DFT results

When SiO2 (amorphous) is measured, the electron affinity is 0.9 eV (300 K, approximate). With DFT (PBEsol), we obtain for the (110) surface of orthorhombic tridymite (SiO2) (C2221) (13.2 Å film) an electron affinity of 4.92 eV.

Measurements on InP (F-43m) find an electron affinity of 4.35 eV. With PBE+D4, we obtain for the wurtzite InP (112̄0) surface (No. 186) (6.2 Å film) an electron affinity of 4.17 eV.

With DFT (PBE), we obtain for a sheet of Sb3AsN4 (remark: doubtful) an electron affinity of 3.08 eV.

Calculations on the orthorhombic MgSiN₂ (010) surface (No. 33) (16.2 Å film) with HSE06@PBE yield an electron affinity of 2.02 eV.